Calculated properties

compound & symmetry & case & method & remark & result \\
\hline
tetragonal ILiO$_{4}$ & I4$_{1}$/a & - & PBEsol+D3 & doubtful & hole effective mass (harmonic mean over directions) 4.572 m₀ \\
ZnCdGaIn3O8 & R3m & - & DFT (PBEsol) & doubtful & hole effective mass (harmonic mean over directions) 1.510 m₀ \\
tetragonal GeO$_{6}$PbTi$_{2}$ & P4mm & - & DFT (PBEsol) & - & hole effective mass (harmonic mean over directions) 0.654 m₀ \\
orthorhombic LaNO$_{2}$Zr & I2$_{1}$2$_{1}$2$_{1}$ & - & r2SCAN meta-GGA & - & hole effective mass (harmonic mean over directions) 1.263 m₀ \\
anatase HfO$_{2}$ & - & - & DFT (PBEsol) & doubtful & hole effective mass (harmonic mean over directions) 1.065 m₀ \\
monoclinic InN$_{3}$ScY & C2/m & - & GLLB-SC & - & hole effective mass (harmonic mean over directions) 0.693 m₀ \\
rhombohedral Mn$_{2}$O$_{6}$SnTi & R3 & - & DFT (PBE) & - & hole effective mass (harmonic mean over directions) 1.523 m₀; largest local magnetic moment (spin contribution) 4.288 μB \\
tetragonal O$_{6}$PbSnSrTi & I-4 & +1.5% biaxial strain parallel to (100) & DFT (PBE) & - & hole effective mass (harmonic mean over directions) 1.194 m₀ \\